Simulation summary

- orthorhombic HfSi2 (Cmcm, No. 63), hop of a host Si atom into an adjacent Si vacancy, migration path of length 3.41 Å and fractional vector [-0.5, 0.2, 0], initial site Si 4c with closest neighbor Si at 2.58 Å, final site Si 4c with closest neighbor Si at 2.39 Å: LAK + a wind-force scattering model (remark: the same calculation in r2SCAN missed its lab check; its sign is often wrong in transition metals) wind effective charge–resistivity product K for current along the hop direction (negative if the atom is pushed with the electrons) -50 micro-ohm cm